ωB97X-D3(BJ) run on intermediate of the gas-phase ligand exchange Rh(hfac)(CO)2 + BH3 → RhH(CO)2 + BH2OC(CF3)(CHC(CF3)(O)), singlet, with both the old and the new bonds; hfac: hexafluoroacetylacetonate finished: B–O distance (bond formed in the reaction) = 1.51 Å, bond order (Mayer) of the B–O bond formed on going from reactants to products = 0.78